{"compound": "ion-pair production in the gas phase (e + LaCl3 → LaCl2⁺ + Cl⁻ + e)", "method": "ωB97M-V//ωB97X-D3(BJ)", "remark": "not checked against measurements", "thermodynamic threshold (T = 0 K) [eV]": 7.66}
{"compound": "process WSF4(g) + e⁻ → WSF3(g) + F⁺(g) + 2e⁻", "method": "CCSD(T)//ωB97X-D3(BJ)", "remark": "not checked against measurements", "thermodynamic threshold (T = 0 K) [eV]": 22.72}
{"compound": "dissociative electron attachment to gas-phase SiHBr2I yielding Br⁻ and SiHBrI", "method": "ωB97M-V//ωB97X-D3(BJ)", "remark": "not checked against measurements", "thermodynamic threshold (T = 0 K) [eV]": 0.57}
{"compound": "the gas-phase dissociative electron attachment e⁻ + IrCp(NMe3) → Ir(NMe3)⁻ (as loosely held pieces) + Cp", "method": "ωB97M-V//ωB97X-D3(BJ)", "remark": "not checked against measurements", "thermodynamic threshold (T = 0 K) [eV]": 3.02}
{"compound": "the gas-phase dissociative ionization e⁻ + MoF4Cl → MoF3Cl⁺ + F + 2 e⁻", "method": "ωB97M-V//ωB97X-D3(BJ)", "remark": "not checked against measurements", "thermodynamic threshold (T = 0 K) [eV]": 13.20}
{"compound": "gas-phase ion-pair formation e⁻ + Zn(OH)(iPr-amd) → Zn(OH)⁻ + iPr-amd⁺ (rearranged) + e⁻", "system": "iPr-amd: N,N'-diisopropylacetamidinato", "method": "r²SCAN-D4//ωB97X-D3(BJ)", "remark": "not checked against measurements", "thermodynamic threshold (T = 0 K) [eV]": 7.76}
{"compound": "the gas-phase dissociative ionization e⁻ + GaCl2(OSiH3) → GaCl2⁺ + SiH3O + 2 e⁻", "method": "PBE0-D3(BJ)//ωB97X-D3(BJ)", "remark": "not checked against measurements", "thermodynamic threshold (T = 0 K) [eV]": 12.37}
{"compound": "reaction CF3NF2(g) + e⁻ → CF3(g) + NF2⁻(g)", "system": "parent molecule: pentafluoromethylamine", "method": "CCSD(T)//ωB97X-D3(BJ)", "remark": "not checked against measurements", "thermodynamic threshold (T = 0 K) [eV]": 1.66}
{"compound": "gas-phase electron-impact dissociative ionization e + GeHFCl2 → GeFCl2⁺ + H + 2e", "method": "B2GP-PLYP-D3(BJ)//ωB97X-D3(BJ)", "remark": "not checked against measurements", "thermodynamic threshold (T = 0 K) [eV]": 12.21}
{"compound": "TiF2(OH)⁻ formation through loss of neutral OH in DEA to gaseous TiF2(OH)2", "method": "CCSD(T)//ωB97X-D3(BJ)", "remark": "not checked against measurements; spin-contaminated", "thermodynamic threshold (T = 0 K) [eV]": 3.97}
{"compound": "Sb(OH)(g) + e⁻ → Sb(g) + OH⁻(g)", "method": "ωB97M-V//ωB97X-D3(BJ)", "remark": "not checked against measurements", "thermodynamic threshold (T = 0 K) [eV]": 1.35}
{"compound": "gas-phase dissociative ionization e⁻ + ZrCl3(OSiMe3) → ZrCl2(OSiMe3) + Cl⁺ + 2 e⁻", "method": "B2GP-PLYP-D3(BJ)//ωB97X-D3(BJ)", "remark": "not checked against measurements", "thermodynamic threshold (T = 0 K) [eV]": 17.96}